Simulation summary

Q: What does PBEsol give for a neutral Se vacancy (site 2 of 2) in YScSe2 in R3m (28-atom cell)?
A: The DOS near EF (about ±0.4 eV) is 0.482 states/eV per atom.

Q: What does HISS give for a neutral hydrogen interstitial defect in La₂Pt₄AuSn₃ in #115 (simulation box of 30 atoms)?
A: The DOS near EF (about ±0.4 eV) is 0.441 states/eV per atom.

Task: estimate the r2SCAN result for substitutional silicon on the tin site in SnGe₅ in #11 (on 1 of 8 sublattice sites).
Answer: DOS near EF (about ±0.4 eV) 0.042 states/eV per atom

Q: What does SOGGA give for a neutral silver vacancy defect in AuAg in #164 (simulation box of 36 atoms) (remark: doubtful)?
A: The DOS near EF (about ±0.4 eV) is 0.342 states/eV per atom.